{"compound": "tetragonal MgZn3Zr4Rh4", "space_group": "I4mm", "method": "r2SCAN", "density [g/cm3]": 8.274, "nearest-neighbor distance averaged over all atoms [Å]": 2.718, "unit cell dimension a [Å]": 4.615, "c [Å]": 18.79, "average distance from Mg to its 14 nearest neighbors [Å]": 2.898, "average distance from Zn to its 14 nearest neighbors [Å]": 2.888}